Computed values

nickel tin antimonide NiSnSb in Pmn2$_{1}$, (1 1 0) surface plane, film thickness 8.7 Å by r²SCAN+rVV10 -> surface energy per unit area 0.95 J m⁻²
Sc4ZrN4 in I4/m, (001) surface, 8.9 Å film by PET-MAD-S 1.6 (machine-learned potential) -> surface energy per unit area 1.49 J m⁻²
nickel germanide Ni$_{5}$Ge in C2/m, (1 0 0) surface plane, film thickness 14.7 Å by PET-OMat-S (machine-learned potential) -> surface energy per unit area 2.22 J m⁻²
TaV$_{5}$W$_{6}$ intermetallic in Immm, (0 0 1) surface plane, film thickness 13.0 Å by SevenNet-l3i5 (machine-learned potential) -> surface energy per unit area 3.35 J m⁻²
titanium ruthenium silicide TiRuSi in Pnma, (0 1 0) surface plane, film thickness 3.9 Å by r²SCAN+D3(BJ)+SOC (remark: doubtful: it includes the strain energy of another functional's geometry) -> surface energy per unit area 2.57 J m⁻²
Sc$_{5}$Co$_{2}$ intermetallic in C2/c, (0 0 1) surface plane, film thickness 6.3 Å by PET-OMat-S (machine-learned potential) -> surface energy per unit area 1.26 J m⁻²
BaGeAs$_{2}$(1 1 0) surface in I$\bar{4}$2d, film thickness 13.2 Å by r²SCAN+D3(BJ)-ATM -> surface energy per unit area 0.54 J m⁻²
PtCuAl in F-43m, (110) surface, 10.2 Å film by DFT (LDA) (remark: doubtful: it includes the strain energy of another functional's geometry) -> surface energy per unit area 1.45 J m⁻²
cadmium telluride CdTe in Pnma, (0 0 1) surface plane, film thickness 7.7 Å by TPSS (remark: doubtful: it includes the strain energy of another functional's geometry) -> surface energy per unit area 0.05 J m⁻²
Y$_{2}$SSeH$_{2}$(11$\bar{2}$0) surface in P$\bar{3}$m1, film thickness 5.6 Å by WC (remark: doubtful: it includes the strain energy of another functional's geometry) -> surface energy per unit area 1.23 J m⁻²
In$_{2}$Au$_{2}$Sn intermetallic in P$\bar{3}$m1, (10$\bar{1}$1) surface plane, film thickness 10.1 Å by DFT-PBEsol -> surface energy per unit area 0.67 J m⁻²
CaRuCuSi2 in I-4m2, (100) surface, 8.0 Å film by N12 (remark: doubtful: it includes the strain energy of another functional's geometry) -> surface energy per unit area 1.65 J m⁻²
Fr$_{2}$HgF$_{2}$Cl$_{2}$(0 0 1) surface in I4/mmm, film thickness 8.0 Å by r²SCAN+D3(BJ)-ATM -> surface energy per unit area 0.11 J m⁻²
Co2NiAl3 in P4/mmm, (110) surface, 8.0 Å film by DFT-r2SCAN -> surface energy per unit area 2.14 J m⁻²
yttrium scandium nitride YSc$_{2}$N$_{3}$ in P2$_{1}$/m, (1 0 0) surface plane, film thickness 11.3 Å by DFT-PBEsol -> surface energy per unit area 2.95 J m⁻²
MnP-type WP(0 1 0) surface in Pnma, film thickness 4.8 Å by r²SCAN+SOC (remark: doubtful: it includes the strain energy of another functional's geometry) -> surface energy per unit area 2.06 J m⁻²